compound & space group & case & theory & remark & γ$_{surf}$ [J/m^2] \\
\hline
(001) K$_{2}$TiBr$_{4}$I$_{2}$ surface & C2/m, monoclinic & 12.5 Å film & MS0 & doubtful: it includes the strain energy of another functional's geometry & 0.06 \\